Calculated properties

Crystal & Symmetry & System & Theory & 193 nm extinction ratio as a wire-grid polarizer [dB] & Transmittance of the wire-grid polariser at a wavelength of 193 nm [%] \\
\hline
Bi2 O1 Sr3 & Cmcm & - & Meep, on r2SCAN+rVV10 & 11.6 & 24 \\
Cr2 Hg1 O4 & Fd$\bar{3}$m & - & Meep, on r2SCAN+U with the gap of HSE06 & 28.8 & 29 \\
Al1 In3 Sb4 & P$\bar{4}$3m & - & Meep, on r2SCAN & 9.1 & 28 \\
chalcopyrite CuAlS$_2$ & I$\bar{4}$2d & - & Meep, on r2SCAN with the gap of HSE06 & 37.5 & 27 \\
Cd2 O1 Zr3 & P4$_1$32 & - & Meep, on r2SCAN+rVV10 & 16.7 & 29 \\
Bi1 Mg4 Ni1 & C2/c & - & Meep, on r2SCAN & 3.8 & 24 \\
H1 Ru2 Tc6 & Fm$\bar{3}$m & - & Meep, on r2SCAN & 14.3 & 35 \\
KAu3Cd2 & Cmcm & - & Meep, on r2SCAN & 2.4 & 15 \\
In1 N1 Pr2 & Cmcm & - & Meep, on r2SCAN & 13.9 & 25 \\
La7 N2 Sn3 & Cmmm & gap: HSE06, wavelength: 193, period: 100, width: 30, height: 150 & Meep, on r2SCAN & 11.2 & 26 \\
Cs2 N2 Tb6 Te7 & C2/m & - & Meep, on r2SCAN+rVV10 with the gap of HSE06 & 26.8 & 28 \\
In4 Ir1 Sr1 & Pmma & - & Meep, on r2SCAN & 10.0 & 26 \\
Mg1 Sb2 Sn1 & I$\bar{4}$2d & - & Meep, on r2SCAN+rVV10 with the gap of HSE06 & 13.5 & 30 \\
Zn3V2O8 & P-1 & - & Meep, on r2SCAN+U with the gap of HSE06 & 29.2 & 28 \\
Mg3Ga3Al & Imm2 & - & Meep, on r2SCAN & 2.3 & 30 \\
Pb3GeO5 & P21 & gap: G0W0, wavelength: 193, period: 100, width: 30, height: 150 & Meep, on r2SCAN+rVV10 with the gap of G0W0@r2SCAN & 36.6 & 25 \\
Ge1 Hf3 O8 & I$\bar{4}$2m & - & Meep, on r2SCAN with the gap of HSE06 & 0.5 & 91 \\
In5 Te1 & Cm & - & Meep, on r2SCAN & 3.6 & 25 \\
Cu1 Mg4 Pd3 & R$\bar{3}$m & - & Meep, on r2SCAN & 4.8 & 18 \\
stannite-type Cu$_2$HgSiTe$_4$ & - & gap: own, wavelength: 193, period: 100, width: 30, height: 150 & Meep, on r2SCAN+rVV10 & 20.4 & 29 \\
F6 Na1 Re1 & P4$_2$/mcm & - & Meep, on r2SCAN with the gap of HSE06 & 10.0 & 55 \\